## hydroxylated α-Al2O3(0001) surface bearing 15.3 bridging OH per nm², reaction O-H* + (O)2SiH(NMe2)* → (O)3SiH* + HNMe2 (later ligand exchange; following O-H* + SiH(NMe2)3 → O-SiH(NMe2)2* + HNMe2 and then O-H* + O-SiH(NMe2)2* → (O)2SiH(NMe2)* + HNMe2; the grafted Si is bonded to two O of the surface), cell area 1.37 nm²
r2SCAN+rVV10 results
zero-point vibrational energy correction to the activation barrier: 0.00 eV
ΔZPE (reactants → separated products): -0.04 eV

## bare anatase TiO2(101), reaction N2H4 → NHNH2* + H* (dissociative adsorption), 1.16 nm² cell
r2SCAN+rVV10 results
ZPE contribution to Ea (from the adsorbed state): -0.17 eV
ZPE correction to the TS energy (relative to separated reactants): -0.08 eV
ΔE_ZPE for reactant adsorption before reaction: 0.09 eV
zero-point correction to the reaction energy from the separated reactants to the product: 0.01 eV

## Si(111), with one H on each top Si atom, etch step (*Si)3SiCl + HF(g) → (*Si)2SiClF + *SiH (HF breaking the Si-Si back bond), 1.15 nm² cell
r2SCAN+rVV10 results
remark: other bonds change too
zero-point vibrational energy (ZPVE) correction to the barrier height from the adsorbed state: -0.14 eV
zero-point energy correction to the TS energy with respect to the isolated reactants: -0.09 eV
ZPE correction to the reaction energy (separated reactants → product): 0.03 eV

## amorphous SiO2 bearing 1.4 free OH groups per nm², ligand transfer O* + TaF5 → O-TaF4* + F*, which hands F to a top Si atom (originally bonded to 4 O), 1.45 nm² supercell
r2SCAN+rVV10 results
remark: one patch of a glass that a learned potential made; the site is in a strained three-membered ring; the surface is metastable, as it has a lower form
ΔE_ZPE for the barrier measured from the adsorbed state: 0.01 eV
ZPE correction to the transition-state energy (vs. separated reactants): 0.04 eV
zero-point vibrational energy correction to the adsorption energy before reaction: 0.03 eV

## otherwise clean AlN(10-10), reaction H2(g) + C2H5* → H* + C2H6(g) (exchange with a surface group; the molecule's H atom bonds to the surface group's C atom, and the rest of the molecule stays on the surface) at a surface Al atom, a neighbouring N bears H, 1.23 nm² cell
r2SCAN+rVV10 results
ZPE(TS) − ZPE(adsorbed state): -0.01 eV
ZPE correction to the transition state energy, referenced to the separated reactants: 0.12 eV
ΔE_ZPE of adsorption, prior to reaction: 0.13 eV
difference in zero-point energy between the separated products and the separated reactants (products minus reactants): 0.19 eV

## fluorinated bixbyite In2O3(111), with 3.4 F per nm², ligand transfer F* + Al(C2H5)3 → C2H5* + AlF(C2H5)2, which hands C2H5 to a top In atom (originally bonded to 3 O and 3 F), 1.78 nm² cell
r2SCAN+rVV10 results
remark: the reagent may bind far more strongly at the surface's O
ΔE_ZPE for the barrier measured from the adsorbed state: -0.02 eV
zero-point vibrational energy correction to the adsorption energy before reaction: 0.01 eV

## Si0.5Ge0.5(100)-(2×1), with one F on each dimer atom, etch step F2(g) → F (on a further Ge and a further Si) + F (on the site's neighbour Si), with the surface's Ge-Si parted (the first reaction of F2 near the Ge-Si back bond of (*Ge)(*Si)(*SiF)GeF), at a site with one Ge that starts bonded to F at 1.75, Si at 2.40, Si at 2.47 and Ge at 2.44 Å, 1.22 nm² cell
r2SCAN+rVV10 results
remark: one random arrangement of the alloy; the saddle may be that of another motion
zero-point vibrational energy (ZPVE) correction to the barrier height from the adsorbed state: -0.01 eV
zero-point energy correction to the TS energy with respect to the isolated reactants: 0.01 eV

## dimerized Ge(100)-(2×1) with one terminal Ge-Br bond per dimer atom, etch step (*Ge)2GeBr2 + HCl(g) → (*Ge)GeBr2Cl + *GeH (HCl breaking the Ge-Ge back bond; once the site has reacted with 1 Br2), cell area 1.28 nm²
r2SCAN+rVV10 results
remark: includes the strain of a crowded layer; one ligand starts as a bridge to another atom; other bonds change too
zero-point correction to the activation barrier (from an intermediate): 0.00 eV
zero-point energy correction to the TS energy with respect to the isolated reactants: -0.01 eV
ZPE correction to the reaction energy (separated reactants → product): 0.05 eV